Crystal  Symmetry  Case  Method  M$_{tot}$ per cell [μ_B]  Largest local spin magnetic moment μ$_{spin}$ [μ_B]
Mg$_5$O$_7$Zn$_2$  C2/m, No. 12  copper replacing magnesium (site 1 of 3), 20% Cu  revPBE  1  0.599